DFT results

monoclinic Cu₂VO₃ in #12 | r2SCAN+U | formation energy: -1.5 eV per atom